wurtzite gallium nitride, Pd at the Ga position (Pd(Ga)), charge -1, spin 1, about Cs symmetry, nucleus: N with 3 Ga at 1.91 Å and 1 Pd at 2.14 Å, 2.14 Å from the atom with the most spin by PBEsol on HSE06 geometries => a_iso(¹⁴N) 14.7 MHz, ¹⁴N anisotropic hyperfine constant b (A∥ = a + 2b) 4.95 MHz, ¹⁴N nuclear quadrupole coupling constant 0.47 MHz, atomic spin population (Voronoi partitioning) 0.228 electrons
w-aluminum nitride, Y at the Al position next to interstitial N (Y(Al)–N(i)), charge +2, spin 1/2, about C1 symmetry, nucleus: N with 4 Al at 1.82 to 1.91 Å, 3.33 Å from the atom with the most spin by r²SCAN on HSE06 geometries (remark: in a test radical the isotropic part was over 25% off the all-electron value) => a_iso(¹⁴N) 6.21 MHz, ¹⁴N anisotropic hyperfine constant b (A∥ = a + 2b) 1.75 MHz